Calculations on the Mg + V system (two neutral atoms in free space) (lowest electronic state found, the interaction energy over the bare nuclei's repulsion) with scalar-relativistic r²SCAN (remark: not checked against measurements) yield a screening function at r = 0.45 Å of 0.0930, a screening function at r = 0.5 Å of 0.0755, a screening function at r = 0.6 Å of 0.0523 and a screening function at r = 0.7 Å of 0.0387.
With transition-state theory on r²SCAN+rVV10 (no better than guessing on published processes), we obtain for the initial uptake of MoCl5 after the inhibitor aniline (100 Pa; a full layer wherever it stays) on bare (110) face of NiAl vs. amorphous SiO2 with 4.1 OH per nm² (precursor at 10 Pa) (remark: this method missed its lab check on sticking probabilities; first steps on ideal surfaces, not a film's selectivity; one patch of a glass that a learned potential made; the limits are for a further step that takes 1 s or no time; the slab has a lower form; this approach missed its lab check on selectivity) a lower-bound estimate of the decadic logarithm of the uptake-rate ratio of NiAl(110) to SiO2 at 250 °C of -15.2 and an upper limit of the common logarithm of the ratio of the uptake rate on the (110) surface of NiAl to that on SiO2 at 250 °C of -13.6.